Simulation summary

ordered Hg0.75Zn0.25S in P-43m, P-42m site ordering | r²SCAN | configurational energy (P-43m ordering taken as zero) 0.000 meV/atom
ScB3N4 in Amm2, Ima2 site ordering | GGA-PBEsol (remark: doubtful: a label or description may not fit the structure that was computed) | configurational energy (P-43m ordering taken as zero) -188.9 meV/atom